[transition-state theory on ωB97M-V//r2SCAN+rVV10] amorphous Ta2O5 surface with an OH density of 4.7 nm⁻², reaction Ru(tmm)(CO)3 → Ru(tmm)(CO)2* + CO (Ru(tmm)(CO)3 = tricarbonyl(trimethylenemethane)ruthenium) at a full inhibitor layer of aniline (bound by aniline + OH* → C6H6N* + H2O; 3.9 per nm²), less one molecule per cell,, cell footprint 1.27 nm², gas pressure set to 10 Pa (remark: not checked against measurements; one patch of a glass that a learned potential made; the slab has a lower form; with estimated vibrations): log10 of the net turnover frequency in s⁻¹ at 150 °C, neglecting competing reactions = -16.1, log10 of the net turnover frequency in s⁻¹ at 250 °C, neglecting competing reactions = -13.2, log10 of the net turnover frequency in s⁻¹ at 350 °C, neglecting competing reactions = -11.2
[hybrid DFT (HSE06)] monoclinic ZrO2 [P2_1/c, no. 14], carbon in an interstitial position (C_i), charge -1, spin 1/2, about C1 symmetry, nucleus: O with 4 Zr at 2.16 to 2.31 Å, 2.69 Å from the atom with the most spin (remark: this charge is never the stable one): net p-electron spin within the atom's projector augmented-wave sphere = 0.026 electrons